1. CaPdSeO6 (space group P312): r2SCAN r2SCAN gap without SOC 2.13 eV
2. Bi2Cu2HfO4S2 (space group I4/mmm): r2SCAN r2SCAN gap without SOC 0.76 eV
3. Tl3Y(BO3)2 (space group P-3m1): r2SCAN r2SCAN gap without SOC 2.57 eV
4. CsCdAs (space group P4/nmm): r2SCAN r2SCAN gap without SOC 0.49 eV
5. NaLi2AlF6 (space group R3): r2SCAN r2SCAN gap without SOC 8.81 eV
6. RbAg2PSe4 (space group I-42m): r2SCAN r2SCAN gap without SOC 0.75 eV
7. C11H17N3O3 (space group Pc): r2SCAN r2SCAN gap without SOC 3.41 eV
8. In2SnO5 (space group Cmcm): r2SCAN r2SCAN gap without SOC 1.99 eV
9. NaBaCuO2 (space group P2/c): r2SCAN r2SCAN gap without SOC 2.63 eV
10. Rb2Tl2CdF6 (space group C2/m): r2SCAN r2SCAN gap without SOC 4.11 eV
11. NaH2I (space group Pmmn): r2SCAN r2SCAN gap without SOC 4.78 eV
12. Hg3Nb2(SO4)F10 (space group Fdd2): r2SCAN r2SCAN gap without SOC 2.70 eV
13. K2Th(BO3)2 (space group R-3m): r2SCAN r2SCAN gap without SOC 4.52 eV
14. anti-K2NiF4-type Ca4P2O: r2SCAN r2SCAN gap without SOC 1.62 eV
15. K3AcU2O9 (space group P-3m1): r2SCAN r2SCAN gap without SOC 2.11 eV
16. ordered Ba0.5Ca0.5Te (space group R3m): r2SCAN r2SCAN gap without SOC 1.90 eV
17. C9H13N5O6 (space group P-1): r2SCAN r2SCAN gap without SOC 2.30 eV
18. C8H18O4S4 (space group C2/c): r2SCAN r2SCAN gap without SOC 4.27 eV
19. C6H14N2O9 (space group C2/c): r2SCAN r2SCAN gap without SOC 3.77 eV
20. MgAs2S4 (space group C2/m): r2SCAN r2SCAN gap without SOC 0.67 eV
21. Cs2Na2ZnAs2 (space group R-3m): r2SCAN r2SCAN gap without SOC 1.10 eV
22. NaAgMoO4 (space group Pnma): r2SCAN r2SCAN gap without SOC 2.77 eV
23. KC2O2N5 (space group P-1): r2SCAN r2SCAN gap without SOC 2.57 eV
24. RbLi2TaSe4 (space group Ama2): r2SCAN r2SCAN gap without SOC 2.43 eV
25. K4U3O8(AsO4)2 (space group P2_1/c): r2SCAN r2SCAN gap without SOC 2.27 eV
26. CsYMgSe3 (space group Cmcm): r2SCAN r2SCAN gap without SOC 2.85 eV
27. PbCdIn2Cl6 (space group P4mm): r2SCAN r2SCAN gap without SOC 3.19 eV
28. C11H10O3 (space group P2_1): r2SCAN r2SCAN gap without SOC 2.01 eV
29. Rb2YBiTe4 (space group P2/m): r2SCAN r2SCAN gap without SOC 1.95 eV
30. Bi4SeS5 (space group C2/m): r2SCAN r2SCAN gap without SOC 0.74 eV
31. C14H14N12O6Zn (space group P-1): r2SCAN r2SCAN gap without SOC 3.00 eV
32. Y3ScO6 (space group Ia-3): r2SCAN r2SCAN gap without SOC 4.33 eV